First-principles data

Task: estimate the HSE06 + SOC result for p-type carriers in bismuth copper oxysulfide (BiCuOS) (No. 129).
Answer: Seebeck coefficient S at T = 600 K and doping concentration 1e+18 cm⁻³ 736 μV K⁻¹, Seebeck coefficient S at T = 600 K and doping concentration 1e+19 cm⁻³ 538 μV K⁻¹, Seebeck coefficient S at T = 600 K and doping concentration 1e+20 cm⁻³ 341 μV K⁻¹ and Seebeck coefficient S at T = 600 K and doping concentration 1e+21 cm⁻³ 158 μV K⁻¹

Q: What does r2SCAN + SOC give for p-type carriers in bismuth iodide (BiI3) (No. 162) (remark: The undoped crystal's own electrons and holes change the coefficient by 10 μV/K or more up to 10¹⁸ per cm³ at 900 K, and the second set's often at heavier doping and lower temperature too. Those values hang on the gap, and on giving electrons and holes the same relaxation time. r2SCAN usually makes a gap too narrow. HSE06 gives these bands a gap of 1.53 eV)?
A: The Seebeck coefficient S at T = 600 K and doping concentration 1e+18 cm⁻³ is 733 μV K⁻¹, the Seebeck coefficient S at T = 600 K and doping concentration 1e+19 cm⁻³ is 535 μV K⁻¹, the Seebeck coefficient S at T = 600 K and doping concentration 1e+20 cm⁻³ is 339 μV K⁻¹ and the Seebeck coefficient S at T = 600 K and doping concentration 1e+21 cm⁻³ is 156 μV K⁻¹.

Q: What does r2SCAN + SOC give for n-type conduction in HfSnO4 (No. 109)?
A: The Seebeck coefficient S at T = 600 K and doping concentration 1e+18 cm⁻³ is -450 μV K⁻¹, the Seebeck coefficient S at T = 600 K and doping concentration 1e+19 cm⁻³ is -256 μV K⁻¹ and the Seebeck coefficient S at T = 600 K and doping concentration 1e+20 cm⁻³ is -96 μV K⁻¹.

Q: What does HSE06 + SOC give for holes in C16H16CdN6O8 (P-1)?
A: The Seebeck coefficient S at T = 600 K and doping concentration 1e+18 cm⁻³ is 724 μV K⁻¹, the Seebeck coefficient S at T = 600 K and doping concentration 1e+19 cm⁻³ is 526 μV K⁻¹, the Seebeck coefficient S at T = 600 K and doping concentration 1e+20 cm⁻³ is 326 μV K⁻¹ and the Seebeck coefficient S at T = 600 K and doping concentration 1e+21 cm⁻³ is 112 μV K⁻¹.

Q: What does HSE06 + SOC give for n-type conduction in LaMg3As3 (No. 194)?
A: The Seebeck coefficient S at T = 600 K and doping concentration 1e+18 cm⁻³ is -624 μV K⁻¹, the Seebeck coefficient S at T = 600 K and doping concentration 1e+19 cm⁻³ is -426 μV K⁻¹, the Seebeck coefficient S at T = 600 K and doping concentration 1e+20 cm⁻³ is -235 μV K⁻¹ and the Seebeck coefficient S at T = 600 K and doping concentration 1e+21 cm⁻³ is -75 μV K⁻¹.

Task: estimate the HSE06 + SOC result for n-type conduction in Ba3SiO (No. 74).
Answer: Seebeck coefficient S at T = 600 K and doping concentration 1e+18 cm⁻³ -234 μV K⁻¹, Seebeck coefficient S at T = 600 K and doping concentration 1e+19 cm⁻³ -304 μV K⁻¹, Seebeck coefficient S at T = 600 K and doping concentration 1e+20 cm⁻³ -155 μV K⁻¹ and Seebeck coefficient S at T = 600 K and doping concentration 1e+21 cm⁻³ -58 μV K⁻¹

Q: What does HSE06 + SOC give for p-type carriers in SrCa3Hf4O12 (No. 6)?
A: The Seebeck coefficient S at T = 600 K and doping concentration 1e+18 cm⁻³ is 770 μV K⁻¹, the Seebeck coefficient S at T = 600 K and doping concentration 1e+19 cm⁻³ is 572 μV K⁻¹, the Seebeck coefficient S at T = 600 K and doping concentration 1e+20 cm⁻³ is 376 μV K⁻¹ and the Seebeck coefficient S at T = 600 K and doping concentration 1e+21 cm⁻³ is 196 μV K⁻¹.

Q: What does r2SCAN + SOC give for n-type conduction in Li2(BF4)F (No. 141)?
A: The Seebeck coefficient S at T = 600 K and doping concentration 1e+18 cm⁻³ is -539 μV K⁻¹, the Seebeck coefficient S at T = 600 K and doping concentration 1e+19 cm⁻³ is -343 μV K⁻¹, the Seebeck coefficient S at T = 600 K and doping concentration 1e+20 cm⁻³ is -159 μV K⁻¹ and the Seebeck coefficient S at T = 600 K and doping concentration 1e+21 cm⁻³ is -44 μV K⁻¹.

Task: estimate the HSE06 + SOC result for p-type carriers in alpha-antimony tritelluride.
Answer: Seebeck coefficient S at T = 600 K and doping concentration 1e+18 cm⁻³ 60 μV K⁻¹, Seebeck coefficient S at T = 600 K and doping concentration 1e+19 cm⁻³ 242 μV K⁻¹, Seebeck coefficient S at T = 600 K and doping concentration 1e+20 cm⁻³ 174 μV K⁻¹ and Seebeck coefficient S at T = 600 K and doping concentration 1e+21 cm⁻³ 53 μV K⁻¹

Q: What does HSE06 + SOC give for n-type conduction in KLaO2 (No. 166)?
A: The Seebeck coefficient S at T = 600 K and doping concentration 1e+18 cm⁻³ is -653 μV K⁻¹, the Seebeck coefficient S at T = 600 K and doping concentration 1e+19 cm⁻³ is -455 μV K⁻¹, the Seebeck coefficient S at T = 600 K and doping concentration 1e+20 cm⁻³ is -261 μV K⁻¹ and the Seebeck coefficient S at T = 600 K and doping concentration 1e+21 cm⁻³ is -101 μV K⁻¹.

Task: estimate the r2SCAN + SOC result for n-type conduction in Y4SnTe4 (No. 12) (remark: The undoped crystal's own electrons and holes change the coefficient by 10 μV/K or more up to 10²⁰ per cm³ at 300 K, up to 10²⁰ at 600 K and up to 10²⁰ at 900 K, and the second set's often at heavier doping and lower temperature too. Those values hang on the overlap, and on giving electrons and holes the same relaxation time. r2SCAN can close a real gap. HSE06 gives these bands no gap).
Answer: Seebeck coefficient S at T = 600 K and doping concentration 1e+18 cm⁻³ -46 μV K⁻¹, Seebeck coefficient S at T = 600 K and doping concentration 1e+19 cm⁻³ -48 μV K⁻¹, Seebeck coefficient S at T = 600 K and doping concentration 1e+20 cm⁻³ -58 μV K⁻¹ and Seebeck coefficient S at T = 600 K and doping concentration 1e+21 cm⁻³ -44 μV K⁻¹

Task: estimate the r2SCAN + SOC result for n-type conduction in NaPdPS4 (No. 140).
Answer: Seebeck coefficient S at T = 600 K and doping concentration 1e+18 cm⁻³ -643 μV K⁻¹, Seebeck coefficient S at T = 600 K and doping concentration 1e+19 cm⁻³ -445 μV K⁻¹, Seebeck coefficient S at T = 600 K and doping concentration 1e+20 cm⁻³ -253 μV K⁻¹ and Seebeck coefficient S at T = 600 K and doping concentration 1e+21 cm⁻³ -88 μV K⁻¹